First-principles data

ferroelectric lithium tantalate in R3c, rhombohedral, neutral Ta_Li center, cell size N_atoms = 40; DFT (PBEsol) (remark: doubtful); largest spin moment on one atom 0.386 μB
Ti3O5 (trititanium pentoxide), slab cut parallel to the (001) plane, thickness ~10 Å, V replacing the outermost Ti atoms; DFT (PBEsol) (remark: doubtful); largest spin moment on one atom 1.349 μB
SnSiO4 in Cmmm, neutral Sn vacancy, under +1.5% of biaxial strain in the (001) plane ({001} on the underlying tetragonal axes), 24-atom cell; DFT-LDA; largest spin moment on one atom 0.000 μB
BiVP2Br2 in Pm; HSEsol; largest spin moment on one atom 1.271 μB